Computed values

Within r2SCAN+rVV10, BaTl₂O₂ (#166) is found to have a volume of 22.2 Å³/atom.
W₁₇Ta₅SiSb (#107) was studied in DFT (r2SCAN), where its formation energy equals -0.04 eV/atom.
TiCd₃₀Se₃₂ (#215) was studied in r2SCAN+rVV10, where its magnetic moment equals 0.00 μB/atom.
GdYGa18B4N24 (P1) was studied in DFT (r2SCAN), where its volume equals 10.8 Å³/atom.
NbZr₃C₄ (#166) was studied in DFT (r2SCAN), where its magnetic moment equals 0.00 μB/atom.
W₃AlScO₁₂ (#198) was studied in DFT (r2SCAN), where its shear modulus equals 36 GPa and its Young's modulus equals 89 GPa.
BaB2C5 (Amm2) was studied in r2SCAN+rVV10, where its formation energy equals -0.24 eV/atom.
Within DFT (r2SCAN), Hg₂AuTi (#129) is found to have a density of 13.18 g/cm³, an energy above competing phases of 97 meV/atom, a cohesive energy of 2.40 eV/atom and a states at Fermi level of 0.36 per eV per atom.
Within r2SCAN+rVV10, Ac₂YBaSbTe₃ (#123) is found to have a magnetic moment of 0.00 μB/atom.
Within DFT (r2SCAN), Sr₃Ge₂Sb₄ (#14) is found to have a volume of 33.2 Å³/atom.
KMnS2 (P-1) was studied in DFT (r2SCAN), where its bulk modulus equals 28 GPa.
rock salt lead sulfide was studied in rev-vdW-DF2, with faces that a learned potential relaxed and DFT didn't, where its formation energy of a 5 nm particle, from slabs that a learned potential relaxed and DFT didn't equals -0.512 eV per atom.
Within derived from HSE06, and from the study of a defect (r2SCAN, against HSE06's band edges), a K dopant on a Ba site in MgBa₂H₂S₂ (#139) is found to have a distance of the dopant's acceptor level from the nearer band edge of 1.51 eV.
Within r2SCAN+rVV10, SnZnLi₂S₄ (#12) is found to have a formation energy of -1.00 eV/atom.
MgV2Si4O10(OH)F (P1) was studied in r2SCAN+U, where its density equals 3.10 g/cm³ and its energy above competing phases equals 8 meV/atom.
Within r2SCAN+rVV10, the (112̄3) ordered W₁.₅Mo₁.₅Te₄ surface (#146) is found to have a surface energy of 0.57 J/m2.